First-principles data

With HSE03, we obtain for ordered Sn0.375Si0.625 (P-43m) a calculated minimum direct band gap of 0.999 eV. With DFT-PBEsol, we obtain for GeSi11 (P3m1) an average volume per atom of 20.2 Å3/atom. With DFT (LDA), we obtain for BaSrTi2O6 (BST50) (P4/mmm) ((001) in-plane biaxial strain of +0.75%) (remark: doubtful) a direction-averaged hole mass mh (harmonic mean) of 1.108 mₑ. Calculations on ordered Si0.5Ge0.5O2 (P21/c) ((001) in-plane biaxial strain of +1.5%) with DFT-PBE yield an average volume per atom of 9.1 Å3/atom.